First-principles data

| crystal | symmetry | case | functional | result |
|---|---|---|---|---|
| AlGaIn2O4 | P-3m1 | substitutional silicon impurity at the gallium site (Si_Ga), 1 in every 4 substituted | DFT (PBE) | calculated widest gap near the Fermi level 0.574 eV; calculated gap between filled and empty levels 0.000 eV |
| L12 Pt3Ti | Pm-3m | (111) surface, film 9.0 angstroms in thickness | MEAM (force field) | surface energy 2.22 J/m² |